CAM-B3LYP predicts that Ge₂As₂Te₅ (P3̄m1) (-2.25% [112̄0] uniaxial strain, lateral dimensions fixed) (remark: doubtful) has a theoretical VBM–CBM gap of 2.2 eV.
HSE06 gives D022 Pd₃Ta (under uniaxial strain of +2.4% in the [100] direction) a density of states within about 0.2 eV of the Fermi energy of 0.276 states/eV per atom, an avg. Fermi velocity vF of 6.794 10⁵ m/s, a strain energy Es of 4.405 meV per atom and a longitudinal stress in uniaxial tension (+) or compression (−) of 3.949 GPa.
MACE-MPA-0 (machine-learned potential) predicts that Sn₂Eu₃Se₂Te₃ (R3m) has a formation energy of -1.2 eV/atom.
PBEsol predicts that Mg₄HgS₅ (I4̄m2) has a static dielectric constant ε0 of 9.
AM05 predicts that Cd₅BeSe₂Te₄ (P3m1) has a theoretical VBM–CBM gap of 0.3 eV.
B1WC gives ZrAl₂BaO₆ (P3̄m1) (using the PbAl₂ZrO₆ cell parameters) a theoretical VBM–CBM gap of 3.4 eV.
r2SCAN+D3(BJ) gives GaBr₂I (C2/m) (under 1 GPa pressure) a mean atomic volume of 34 Å³/atom.
LDA gives ZrSi (P2₁/m) a density of states within about 0.4 eV of the Fermi energy of 0.321 states/eV per atom.